Ru₂NiAl₃ (space group Cmmm, orthorhombic) by r²SCAN => volume per atom 12.8 Å3/atom